DFT results

[r2SCAN] Ca6Rh2In (Immm): density = 3.68 g/cm³, energy above competing phases = 9 meV/atom, cohesive energy = 3.26 eV/atom, states at Fermi level = 0.30 per eV per atom